First-principles data

| formula | system | theory | remark | result |
|---|---|---|---|---|
| reaction TiCpCl3* → TiCl3* + (Cp)* on Si-terminated C54-TiSi2(111) | - | RPBE//rev-vdW-DF2 | this method puts whole depositions too far uphill; the surface itself rearranges | ΔE of reaction with adsorbates at infinite separation 0.45 eV |
| gaseous Os(OH)2⁺ | cation of: dihydroxoosmium | ωB97M-V//ωB97X-D3(BJ) | a ground state's spin is unsure | ground-state 2S + 1 value 2 |